rVV10 predicts that ClF5 [Cmc21] has a cell volume per atom of 14 Å3/atom.
DFT (r2SCAN) gives tetragonal NaAgCdGeO₄ [I-4, No. 82] (remark: without LO-TO splitting) a highest phonon wavenumber at q = 0 (without LO–TO splitting) of 732 1/cm.
DFT (r2SCAN) gives tetragonal KCdCl₂Br [P4/mmm, No. 123] a highest zone-center phonon frequency of the computed cell of 280.4 1/cm.
DFT (r2SCAN) predicts that B2PAs [I-42d] (-0.8% biaxial strain in the (100) plane) has a calculated band gap of 1.3 eV.